With r2SCAN+rVV10, we obtain for a t-Hf₀.₅Zr₀.₅O₂ (110) slab in vacuum (P42/nmc, 6 cation layers) (indexed on a 3.6 × 3.6 × 5.2 Å cell, Hf and Zr in alternate planes, at +3% biaxial strain, bare, held to its symmetry) (remark: not checked against measurements; keeps its phase only while its symmetry is held) a surface stress along the cell's 5.21 Å edge (positive if tensile) of 3.45 N/m, a surface stress perpendicular to the cell's 5.21 Å edge (positive if tensile) of 6.67 N/m and a magnitude of the shear surface stress along the cell's 5.21 Å edge of 0.01 N/m. Calculations on atomic Al adsorbed on Al-terminated γ-TiAl(110) with rev-vdW-DF2 yield a net Bader charge on the adsorbate of -0.16 e, a work function change on adsorption (one adsorbate per 1.37 nm²) of 0.09 eV and a highest harmonic wavenumber of the adsorbate of 195 cm-1. Calculations on an O atom (bonded to 2 In, 1 Ga and 1 Zn; 3.81 Å from the defect) at interstitial H (charge -1; as a hydroxyl; nearest metals Zn at 2.5 Å, In at 2.6 Å, In at 2.7 Å, In at 3.4 Å and In at 3.6 Å) in amorphous In-Ga-Zn-O (In:Ga:Zn = 10:1:1) with HSE06 on r2SCAN geometries (remark: such values missed their lab check; a learned potential made the glass; it may ionize in a larger cell; metals trap two of the electrons, and in HSE06 such forms are almost never as stable as charge +1; includes a lasting rearrangement of the glass) yield a quadrupole coupling C_Q of ¹⁷O of 2.73 MHz. Calculations on the Σ49 (853)[-111] symmetric tilt grain boundary in bcc Mo with PBEsol + Landauer transport (remark: the same calculation in r2SCAN missed its lab check) yield a specific resistance of 0.804 fΩ m², a mean electron reflection probability of 49.8 % and a Landauer conductance per area of 0.6197 ×10¹⁵ S/m².